| Compound | Symmetry | Case | Theory | Remark | Result |
|---|---|---|---|---|---|
| ScHfSn | P4/nmm | - | PBEsol | - | density of states within about 0.2 eV of the Fermi level 0.698 states/eV per atom |
| Pt3HfSe8 | #12 | sheet, 1-layer | HSE06+BSE | - | binding energy of the lowest direct exciton 0.471 eV; energy of the lowest bright exciton 1.166 eV |
| In5NAs4 | #82 | neutral native arsenic interstitial (As_i), 30-atom supercell, elemental reference states | HSE06 | doubtful: it includes the strain energy of another functional's geometry | formation energy 3.1 eV |
| ordered Hg0.5Cd0.5S0.5Te0.5 | #160 | arsenic on the sulfur site (As_S), 1 in every 7 substituted | rMS-RPBEl | - | substitution energy 0.8 eV |
| Sc5Se4 | #87 | tellurium on the selenium site (Te_Se), 1 in every 12 substituted | r2SCAN+SOC | - | density of states within about 0.4 eV of the Fermi level 0.818 states/eV per atom |
| Al2C | #164 | - | r2SCAN | - | lattice constant a 3.077 Å; lattice constant c 4.483 Å |
| Ga2ZnZr | #123 | neutral vacant zirconium site (Vac_Zr), supercell of 32 atoms | LDA (VWN) | - | density of states within about 0.4 eV of the Fermi level 0.322 states/eV per atom |
| CaNbO3 | R3c | (11-20) surface, 8.3 Å film | PBEsol | - | work function 2.9 eV |
| CoRu4Hf5 (101) | #123 | 6.3 Å thin film | HSE06 | - | density of states within about 0.2 eV of the Fermi level 0.432 states/eV per atom |
| Ta2YN4 | #63 | arsenic on the nitrogen site (As_N) (next to 3 Ta and 2 Y), 1 in every 24 substituted | r2SCAN | - | density of states within about 0.4 eV of the Fermi level 0.164 states/eV per atom |
| Y2TeSe | P63/mmc | - | r2SCAN | - | lattice constant a 4.149 Å; lattice constant c 14.21 Å |
| W2Ba3O9 | #167 | gallium on the tungsten site (Ga_W), 1 in every 4 substituted | AM05 | doubtful: it includes the strain energy of another functional's geometry | substitution energy 8.7 eV |
| Co2Al5 | P63/mmc | Re substituting for Co (12-fold site), 1 in 8 | PBEsol | - | substitution energy 1.1 eV |
| orpiment (diarsenic trisulfide) | #14 | antimony on the sulfur site (Sb_S) (site 1 of 3), 1 in every 24 substituted | LDA | doubtful: it includes the strain energy of another functional's geometry | substitution energy 1.4 eV |
| A15 Mo3Ge | - | magnesium on the germanium site (Mg_Ge), 1 in every 8 substituted | PBEsol | - | substitution energy 1.4 eV |
| AlGa3Ba | - | (100) film, ca. 11 Å thick, outermost aluminum exchanged for tin | HSE06 | - | work function 3.7 eV |